Simulation summary

Calculations on 2H-WSe2 (space group P63/mmc) with P replacing 1% of the Se atoms (3.2×10²⁰ cm⁻³) (bulk layered crystal, periodic array of neutral dopants, at the undoped r2SCAN+rVV10 lattice, no spin-orbit coupling) with LAK on r2SCAN+rVV10 geometries (remark: the same calculation in HSE06 missed its lab check; the sampled k-points may miss some valleys) yield an optical effective mass of the undoped host with the same number of holes in a jellium background of 0.828 m_e and an unscreened plasma energy E_p of the host crystal with the same hole density compensated by jellium instead of dopant ions of 0.733 eV.

With LAK on r2SCAN geometries, we obtain for AlAs (space group F-43m) doped with 6.8×10²⁰ cm⁻³ Te occupying 3.12% of the As sublattice (periodic array of neutral dopants, at the undoped r2SCAN lattice, no spin-orbit coupling) (remark: the same calculation in HSE06 missed its lab check) an optical effective mass of the undoped host in the rigid-band approximation at the same electron concentration of 0.432 m_e and a rigid-band unscreened plasma energy of the pristine host at equal electron density of 1.48 eV.

With TASK on r2SCAN geometries, we obtain for BAs (F-43m) with Zn on 3.12% of the B sites (1.1×10²¹ cm⁻³) (periodic array of neutral dopants, at the undoped r2SCAN lattice, no spin-orbit coupling) (remark: the same calculation in HSE06 missed its lab check) a m_opt (pristine host, rigid-band model, equal hole density) of 0.311 m_e and an unscreened plasma energy of the undoped host in the rigid-band approximation at the same hole concentration of 2.25 eV.

With TASK on r2SCAN+rVV10 geometries, we obtain for 2H-MoS2 (space group P63/mmc) with Sb replacing 1% of the S atoms (3.7×10²⁰ cm⁻³) (bulk layered crystal, periodic array of neutral dopants, at the undoped r2SCAN+rVV10 lattice, no spin-orbit coupling) (remark: the same calculation in HSE06 missed its lab check) an optical effective mass of the undoped host with the same number of holes in a jellium background of 0.753 m_e and an unscreened plasma energy E_p of the host crystal with the same hole density compensated by jellium instead of dopant ions of 0.822 eV.

With DFT (r2SCAN), we obtain for BAs (F-43m) with Mg on 6.25% of the B sites (2.3×10²¹ cm⁻³) (periodic array of neutral dopants, at the undoped r2SCAN lattice, no spin-orbit coupling) (remark: the same calculation in HSE06 missed its lab check) a m_opt (pristine host, rigid-band model, equal hole density) of 0.379 m_e and an unscreened plasma energy of the undoped host in the rigid-band approximation at the same hole concentration of 2.88 eV.

With LAK on r2SCAN+rVV10 geometries, we obtain for hexagonal WSe2 (2H, P63/mmc) with 6.25% Sb occupancy of the Se site (2.0×10²¹ Sb atoms/cm³) (bulk layered crystal, periodic array of neutral dopants, at the undoped r2SCAN+rVV10 lattice, no spin-orbit coupling) (remark: the same calculation in HSE06 missed its lab check) a m_opt (pristine host, rigid-band model, equal hole density) of 0.881 m_e and an unscreened plasma energy of the undoped host in the rigid-band approximation at the same hole concentration of 1.78 eV.

Calculations on AlAs (F-43m) with Se on 1.56% of the As sites (3.4×10²⁰ cm⁻³) (periodic array of neutral dopants, at the undoped r2SCAN lattice, no spin-orbit coupling) with TASK on r2SCAN geometries (remark: the same calculation in HSE06 missed its lab check) yield an optical effective mass of the undoped host in the rigid-band approximation at the same electron concentration of 0.361 m_e and a rigid-band unscreened plasma energy of the pristine host at equal electron density of 1.14 eV.